a-InGaZnO (In:Ga:Zn = 3:1:2), O atom (of a hydroxyl; neighbours In at 2.32 Å (which has 6 O), In at 2.34 Å (6 O), In at 2.36 Å (6 O); H at 0.972 Å; 0.97 Å from the defect) at interstitial H (charge +1; as a hydroxyl; nearest metals In at 2.6 Å, In at 2.6 Å, In at 2.7 Å, In at 3.1 Å and In at 3.3 Å), broadening of 1 eV, energy axis shifted so the ZnO peak matches experiment by LAK with a full core hole on r2SCAN geometries (remark: such values missed their lab check; a learned potential made the glass) => E_onset (O K-edge, σ = 0.25 Mb) 533.10 eV, O K-edge XAS intensity-weighted average energy (IWAE, 528–548 eV) 538.56 eV, E_peak (O K-edge XAS, peak 1 of 3) 535.0 eV, position of the 2nd of 3 oxygen K-edge absorption peaks 538.5 eV, energy of the 3rd of 3 absorption maxima at the oxygen K edge 540.8 eV
amorphous InGaZnO4 of low density (4.75 g/cm³), Zn atom (bonded to 3 O at 1.87 to 1.95 Å), defect-free, quenched sample 4 by DFT-r2SCAN (remark: such values missed their lab check; a learned potential made the glass) => ⁶⁷Zn quadrupole coupling C_Q (eQV_zz/h) 48.4 MHz, asymmetry η_Q of the quadrupole coupling tensor 0.38